Simulation summary

| formula | symmetry | system | method | result |
|---|---|---|---|---|
| InGaZnO$_{4}$ (IGZO) | P2/m, #10 | zinc–gallium defect pair (ZnGa–GaZn), Ga and Zn ordered in rows, charge +1, spin 1/2, about C1 symmetry, nucleus: Zn with 4 O at 1.93 to 2.05 Å, part of the defect, 2.49 Å from the atom with the most spin | hybrid DFT (HSE06) | C$_{Q}$(⁶⁷Zn) 10.3 MHz; asymmetry parameter of the electric-field-gradient (EFG) tensor 0.34; integrated spin magnetization in the atom's Voronoi volume 0.009 electrons; net s-electron spin within the atom's projector augmented-wave sphere -0.006 electrons; integrated p spin density inside the atomic PAW sphere -0.006 electrons; d-projected spin magnetization within the atom's PAW sphere 0.023 electrons |
| wurtzite ZnO | P63mc | Co on Zn's site, charge 0, spin 3/2, about C3v symmetry, nucleus: Zn with 4 O at 1.97 to 1.98 Å, 3.21 Å from the atom with the most spin, mean of 3 alike | r2SCAN on HSE06 geometries | C$_{Q}$(⁶⁷Zn) 2.01 MHz; integrated spin magnetization in the atom's Voronoi volume 0.002 electrons |